* MgLuAlO4 in Imma, +1% uniaxial strain along [010]: DFT-PBEsol E(ε) − E(0) 0.689 meV atom⁻¹, uniaxial stress σ (positive in tension) 1.912 GPa
* CdZn4Se4Te in R3m, -1.6% biaxial strain in the (11-20) plane: SOGGA E(ε) − E(0) 4.210 meV atom⁻¹, mean in-plane stress (negative in compression) -1.658 GPa
* Ir₂CuZn in C2/m, monoclinic: DFT-PBEsol DOS near E_F (about ±0.2 eV) 0.893 states/eV per atom, average Fermi velocity 3.320 10⁵ m/s, VRH shear modulus G 94.67 GPa, Hill Young's modulus E_H 252.7 GPa, Hill-averaged Poisson ratio 0.335, polycrystalline P-wave velocity 4.876 km/s
* Al3P2As in P3m1: DFT (LDA) CBM effective mass 0.31 m₀
* LaRuGe₂ in R-3m, rhombohedral: PET-OMat-S (machine-learned potential) E_form -0.61 eV atom⁻¹
* NbTe in P63/mmc: DFT-PBEsol (remark: without LO-TO splitting) maximum zone-center phonon frequency (no LO-TO splitting) 211 1/cm
* SrZrO3 in Pnma: DFT (r2SCAN) static relative permittivity 35.5; vs expt.: static permittivity 38 (ceramic, 293 K, at 1 MHz)
* Al2B3N5 in Imm2, -1% biaxial strain in the (001) plane: TM computed minimum direct band gap 3.244 eV
* Na₂SnCl₅F in Cm, monoclinic: DFT-PBEsol (remark: doubtful: the cell and its end members may not have kept one structure) energy of mixing ΔE_mix (reference states: Na₂SnF₆ and Na₂SnCl₆, both in space group P-31m) 6.039 meV atom⁻¹
* PtSe in R3m, rhombohedral, +2% biaxial strain parallel to (0001): PET-OMAD-S (machine-learned potential) min. optical phonon freq. at Γ (imag. as negative) 74.12 1/cm
* V₂Pd in P4/nmm, tetragonal, pressure: 4 GPa: hybrid DFT (HSE06) (remark: doubtful: the k-mesh, or the interpolation on it, may be too coarse) min. optical phonon freq. at Γ (imag. as negative) 79.55 1/cm
* La₂CuNiSb₂ in P-6m2, hexagonal: PET-OMat-S (machine-learned potential) K_0 76 GPa
* ordered K₀.₅Na₀.₅CuSe in P-3m1, trigonal: DFT (r2SCAN) (remark: without LO-TO splitting) maximum zone-center phonon frequency (no LO-TO splitting) 198 1/cm
* MoRu₃Si₂ in P4/mmm, tetragonal: DFT (r2SCAN) a-axis lattice constant 2.872 Å, c-axis lattice parameter 9.498 Å, volumetric mass density 9.654 g/cm^3, average nearest-neighbor distance ⟨d_NN⟩ 2.520 Å
* 1T-hafnium disulfide in P-3m1, trigonal, +1.5% biaxial strain parallel to (0001): r²SCAN+D3(BJ) volume per atom 22.7 Å^3/atom
* IrCu2Al in P2/m: DFT (LDA) E_form -0.33 eV atom⁻¹